Calculated properties

Q: What does r²SCAN give for an O atom (bonded to 4 In; 3.72 Å from the defect) at interstitial H (charge -1; as H on metal; nearest metals In at 1.8 Å, In at 2.5 Å, In at 2.9 Å, Zn at 3.3 Å and Zn at 3.5 Å) in a-InGaZnO (In:Ga:Zn = 4:1:1) (remark: not checked against measurements; a learned potential made the glass; usually not the lowest form at this charge; includes a lasting rearrangement of the glass; without the cell's charged background, about 0.2 eV higher per unit of positive charge; with the core hole its sign may differ)?
A: The initial-state oxygen 1s core-electron binding energy minus its mean value in the film without defects is -0.06 eV and the ΔEB(O 1s, initial state) with respect to the same site in the defect-free cell is 0.25 eV.

Task: estimate the r²SCAN result for an O atom (neighbours Zn at 1.85 Å (which has 3 O), Zn at 1.99 Å (4 O), In at 2.25 Å (6 O); 3.67 Å from the defect) at interstitial H (charge -1; as H on metal; nearest metals In at 1.8 Å, In at 2.5 Å, In at 2.9 Å, In at 3.2 Å and Zn at 3.3 Å) in a-InGaZnO (In:Ga:Zn = 2:1:3) (remark: not checked against measurements; a learned potential made the glass; usually not the lowest form at this charge; without the cell's charged background, about 0.2 eV higher per unit of positive charge; with the core hole its sign may differ).
Answer: initial-state oxygen 1s core-electron binding energy minus its mean value in the film without defects -0.14 eV and ΔEB(O 1s, initial state) with respect to the same site in the defect-free cell -0.73 eV

Q: What does r²SCAN give for an O atom (bonded to 2 In and 1 Ga; 3.36 Å from the defect) at an O vacancy (charge 0; the missing O was bonded to 2 Ga and 1 Zn; nearest metals Ga at 1.4 Å, Zn at 1.4 Å, Ga at 2.1 Å, Zn at 3.5 Å and Zn at 3.6 Å) in a-InGaZnO4 model prepared by cooling at 3 K/ps (remark: not checked against measurements; a learned potential made the glass; with the core hole its sign may differ)?
A: The initial-state oxygen 1s core-electron binding energy minus its mean value in the film without defects is -0.20 eV and the ΔEB(O 1s, initial state) with respect to the same site in the defect-free cell is -0.07 eV.

Task: estimate the r²SCAN result for an O atom (bonded to 3 In; 2.94 Å from the defect) at an O vacancy (charge 0; the missing O was bonded to 4 In; nearest metals In at 2.0 Å, In at 2.0 Å, In at 2.4 Å, In at 2.7 Å and In at 4.0 Å) in In2O3 with an amorphous structure (remark: not checked against measurements; a learned potential made the glass; it may ionize in a larger cell; with the core hole its sign may differ).
Answer: initial-state oxygen 1s core-electron binding energy minus its mean value in the film without defects -0.01 eV and ΔEB(O 1s, initial state) with respect to the same site in the defect-free cell 0.25 eV

Task: estimate the PBEsol on HSE06 geometries result for the model's only O atom bonded to one Ge and one H in the amorphous GeO2 in a stack of GeO2 on (110) germanium (remark: atoms' shifts narrowly missed their lab check; one small model of the interface).
Answer: initial-state O 1s BE shift vs. the mean BE inside a-GeO2 -0.52 eV

Q: What does r²SCAN give for an O atom (bonded to 3 Ga; 3.11 Å from the defect) at an O vacancy holding two H (charge +2; as one H on metal and a hydroxyl; the missing O was bonded to 3 Ga; nearest metals Ga at 1.8 Å, Ga at 1.9 Å, Ga at 2.4 Å, Ga at 3.1 Å and Ga at 3.5 Å) in Ga2O3 with an amorphous structure (remark: not checked against measurements; a learned potential made the glass; without the cell's charged background, about 0.2 eV higher per unit of positive charge; with the core hole its sign may differ)?
A: The initial-state oxygen 1s core-electron binding energy minus its mean value in the film without defects is 0.39 eV and the ΔEB(O 1s, initial state) with respect to the same site in the defect-free cell is 0.26 eV.

Q: What does r²SCAN give for an O atom (bonded to 4 In; 3.02 Å from the defect) at interstitial H (charge +1; as a hydroxyl; nearest metals In at 2.6 Å, Ga at 2.6 Å, In at 2.6 Å, Ga at 2.6 Å and In at 2.9 Å) in a-InGaZnO (In:Ga:Zn = 2:1:1) (remark: not checked against measurements; a learned potential made the glass; includes a lasting rearrangement of the glass; without the cell's charged background, about 0.2 eV higher per unit of positive charge; with the core hole its sign may differ)?
A: The initial-state oxygen 1s core-electron binding energy minus its mean value in the film without defects is 0.09 eV and the ΔEB(O 1s, initial state) with respect to the same site in the defect-free cell is 0.01 eV.

Q: What does r²SCAN give for an O atom (bonded to 3 In and 1 Zn; to 3 In without the defect; 3.36 Å from the defect) at interstitial H (charge -1; as a hydroxyl; nearest metals Zn at 2.4 Å, Zn at 2.5 Å, In at 2.8 Å, In at 2.9 Å and In at 2.9 Å) in amorphous In-Ga-Zn oxide (In:Ga:Zn = 2:2:1) (remark: not checked against measurements; a learned potential made the glass; metals trap two of the electrons, and in HSE06 such forms are almost never as stable as charge +1; includes a lasting rearrangement of the glass; without the cell's charged background, about 0.2 eV higher per unit of positive charge; with the core hole its sign may differ)?
A: The initial-state oxygen 1s core-electron binding energy minus its mean value in the film without defects is 0.07 eV and the ΔEB(O 1s, initial state) with respect to the same site in the defect-free cell is 0.07 eV.

Task: estimate the r²SCAN result for an O atom (bonded to 2 In and 2 Zn; 3.44 Å from the defect) at an O vacancy (charge 0; the missing O was bonded to 3 In and 1 Zn; nearest metals Zn at 1.6 Å, In at 2.0 Å, In at 2.2 Å, In at 2.4 Å and In at 3.6 Å) in a-InGaZnO (In:Ga:Zn = 5:1:3) (remark: not checked against measurements; a learned potential made the glass; it may ionize in a larger cell; with the core hole its sign may differ).
Answer: initial-state oxygen 1s core-electron binding energy minus its mean value in the film without defects -0.26 eV and ΔEB(O 1s, initial state) with respect to the same site in the defect-free cell -0.15 eV

Task: estimate the r²SCAN result for an O atom (bonded to 3 In and 1 Zn; 2.78 Å from the defect) at interstitial H (charge -1; as H on metal; nearest metals In at 1.8 Å, Zn at 1.8 Å, In at 2.8 Å, Zn at 2.8 Å and Zn at 3.0 Å) in a-InGaZnO (In:Ga:Zn = 3:1:2) (remark: not checked against measurements; a learned potential made the glass; usually not the lowest form at this charge; includes a lasting rearrangement of the glass; without the cell's charged background, about 0.2 eV higher per unit of positive charge; with the core hole its sign may differ).
Answer: initial-state oxygen 1s core-electron binding energy minus its mean value in the film without defects 0.11 eV and ΔEB(O 1s, initial state) with respect to the same site in the defect-free cell 0.25 eV

Task: estimate the r²SCAN result for an O atom (neighbours Zn at 1.94 Å (which has 4 O), Zn at 1.95 Å (5 O), Zn at 1.97 Å (4 O), In at 2.08 Å (6 O)) in a-InGaZnO (In:Ga:Zn = 1:3:6) (non-defective cell, melt-quench realization 2) (remark: not checked against measurements; a learned potential made the glass).
Answer: initial-state oxygen 1s core-electron binding energy minus its mean value in the film without defects -0.37 eV

Q: What does r²SCAN give for an O atom (bonded to 2 In and 1 Ga; 3.96 Å from the defect) at an O vacancy (charge 0; the missing O was bonded to 1 In and 2 Ga; nearest metals Ga at 1.3 Å, Ga at 1.6 Å, In at 2.2 Å, In at 3.4 Å and Ga at 3.4 Å) in a-InGaZnO (In:Ga:Zn = 1:4:1) (remark: not checked against measurements; a learned potential made the glass; with the core hole its sign may differ)?
A: The initial-state oxygen 1s core-electron binding energy minus its mean value in the film without defects is -0.94 eV and the ΔEB(O 1s, initial state) with respect to the same site in the defect-free cell is -0.01 eV.